Calculations on a Ba_Hf-W_Hf pair in baddeleyite-type HfO₂ (q = +1, S = 1/2, approximately C1 symmetry) with PBEsol on HSE06 geometries (remark: a lower, rearranged state exists) yield an integrated spin density summed over all Ba sites of 0.03 electrons, an integrated spin density summed over all Hf sites of -0.01 electrons, an integrated spin density summed over all O sites of 0.99 electrons and an integrated spin density summed over all W sites of 0.00 electrons.